DFT results

crystal	symmetry	system	theory	remark	result	expt.
BaN₆ (barium azide)	P2₁/m, no. 11	(010) facet, 4.3 Å film	PET-OMAD-S (machine-learned potential)	-	surface energy γ 0.21 J m⁻²	-
Sc4Hf3ZrN8	R-3m	neutral Zr-on-Hf antisite, 32-atom cell	DFT (r2SCAN)	-	DOS near E_F (about ±0.4 eV) 0.224 states/eV per atom	-
Cd₂Si₂P₃As	C2, no. 5	-	DFT (r2SCAN)	-	directional harmonic mean hole mass ⟨1/m_h*⟩⁻¹ 0.260 m₀; Voigt–Reuss–Hill shear modulus 40.73 GPa; polycrystalline Young's modulus (Hill) 104.4 GPa; Poisson's ratio (Voigt–Reuss–Hill average) 0.281; polycrystalline P-wave velocity 5.608 km s⁻¹; S-wave velocity of the polycrystalline material 3.093 km s⁻¹	-
Cd₂HgZnTe₄	Amm2, no. 38	-	HLE16	-	computed E_gap 1.02 eV	-
Co₃Se₄O₁₀Cl₂	C2/m, no. 12	-	PBE0	-	computed largest E_g near the Fermi energy 4.971 eV; computed electronic gap between occupied and empty levels 4.971 eV; max. atomic spin moment m_s 2.698 μ_B	-
K₂PbSeTe	P-1, no. 2	Au replacing Pb, 1 in 6	hybrid DFT (HSE06)	-	computed largest E_g near the Fermi energy 1.098 eV; computed electronic gap between occupied and empty levels 0.529 eV; total spin moment per cell 1 μ_B; max. atomic spin moment m_s 0.177 μ_B	-
MnRu₂Sb	Fm-3m, no. 225	-	DFT (r2SCAN)	-	lattice parameter a 6.205 Å	a = 6.2 Å (L2_1)
Zr₃IrRhAuZn₃	P3, no. 143	Ag replacing Ir, 1 in 6	DFT (PBEsol)	-	DOS near E_F (about ±0.4 eV) 0.610 states/eV per atom	-
Sc₃Al₃WO₁₂	R3, no. 146	-	evGW0@r2SCAN	-	computed largest E_g near the Fermi energy 5.562 eV; computed electronic gap between occupied and empty levels 5.562 eV	-
hawleyite (cadmium sulfide)	-	-	HSE06@PBE	-	computed largest E_g near the Fermi energy 2.108 eV; computed electronic gap between occupied and empty levels 2.108 eV	band gap = 2.4 eV (zincblende, 300 K, direct)
Rb₂Al₂SeS₃	Pm, no. 6	-	DFT (PBEsol)	-	mean atomic volume 31.8 Å³ per atom	-
Ti₄SiC₂	Cmcm, no. 63	-	PBEsol+DMFT	-	largest screened d-shell local moment in the paramagnetic phase 0.105 μ_B; largest equal-time local magnetic moment of any d shell 1.580 μ_B; ratio of the quasiparticle effective mass to the band mass 1.155	-
Sc₆Zn₇	R-3m, no. 166	-	MACE-MPA-0 (machine-learned potential)	-	enthalpy of formation -0.26 eV/atom	-
Mg4Pt5Al	P4/mmm	neutral Mg-on-Pt antisite (site 1 of 3), 40-atom cell	r2SCAN+D3(BJ)	-	DOS near E_F (about ±0.4 eV) 0.230 states/eV per atom	-
Ag4TeO5	I4/m	(001) surface, 7.8 Å film	hybrid DFT (HSE06)	doubtful: it includes the strain energy of another functional's geometry	surface energy γ 0.50 J m⁻²	-
AlSb (aluminum antimonide)	P4₂/mnm, no. 136	(100) facet, 11.2 Å film	hybrid DFT (HSE06)	-	computed lowest direct bandgap 0.753 eV	bulk AlSb (F-43m): smallest direct gap = 2.2 eV (Gamma-point gap)
WMoS2Te2	-	Cl substituting for S (next to 1 Mo and 2 W) in a sheet, 1 in 12	DFT (r2SCAN)	doubtful	electron work function 3.29 eV	-
Pd₂CuAl₃	P4/mmm, no. 123	-	DFT (r2SCAN)	-	DOS near E_F (about ±0.2 eV) 0.262 states/eV per atom	-
Ta₂Nb₄As₃P₃	Cm, no. 8	neutral P-on-As antisite (next to 2 Nb and 4 Ta), 36-atom cell	HSE12	-	DOS near E_F (about ±0.4 eV) 0.148 states/eV per atom	-
Cr₄GeSe₈	F-43m, no. 216	neutral Ge-on-Se antisite (3-fold site), 26-atom cell, from the pure elements	PET-OMat-S (machine-learned potential)	-	ΔE_f 2.46 eV	-
Cd₃HgSe₂Te₂	Amm2, no. 38	neutral Se-on-Hg antisite, 32-atom cell	DFT (r2SCAN)	-	average nearest-neighbor outward relaxation at the defect site 0.033 Å; largest displacement magnitude among host-lattice atoms 0.322 Å	-
Nb₂Co₃Sn	P6₃/mmc, no. 194	(10-10) facet, 12.9 Å film	DFT (PBEsol)	-	electron work function 4.33 eV	-
Ca2CdI6	P-31m	sheet, 4 layers	DFT (LDA)	doubtful: the result may owe much to the strain of another method's geometry	computed lowest direct bandgap 2.401 eV	-
Ti₇FeCo₅	Cm, no. 8	-	DFT (r2SCAN)	doubtful	mean atomic volume 13.5 Å³ per atom	-
NaH₃PNO₃	P6₃, no. 173	Ag replacing Na, 1 in 6	SG4	doubtful: the cell isn't fully relaxed	energy of substitution 3.60 eV	-
Ba₂MgGa₃Al₄	P-4m2, no. 115	neutral Ga vacancy (5-fold site), 30-atom cell, from the pure elements	DFT (PBEsol)	-	ΔE_f 1.93 eV	-
PtTa2S4Se2	C2/m	-	r2SCAN+D3(BJ)	-	mean atomic volume 20.2 Å³ per atom	-
CsCl-type TiRu	-	Ni replacing Ti, 1 in 16	r2SCAN+rVV10	-	DOS near E_F (about ±0.4 eV) 0.355 states/eV per atom; spin polarisation near the Fermi level -20.57 %; total spin moment per cell 2.201 μ_B; max. atomic spin moment m_s 1.054 μ_B	-
Zr₃NO	R-3, no. 148	(0001) facet, 10.4 Å film	hybrid DFT (HSE06)	-	electron work function 4.19 eV	-
InAl₃P₄	Pmm2, no. 25	-	DFT (r2SCAN)	-	density 3.065 g/cm^3; average nearest-neighbour interatomic distance 2.387 Å; lattice parameter a 3.940 Å; unit-cell parameter b 7.890 Å; unit-cell edge length c 5.572 Å; average bond length from P to its 4 closest atoms 2.416 Å	-
Hf₅In₃	P6₃/mcm, no. 193	W replacing Hf (8-fold site), 1 in 20	r2SCAN+SOC	-	DOS near E_F (about ±0.4 eV) 0.700 states/eV per atom	-
Rb₄Au₂O	C2/m, no. 12	(010) facet, 6.5 Å film	HISS+SOC	-	computed lowest direct bandgap 2.049 eV	-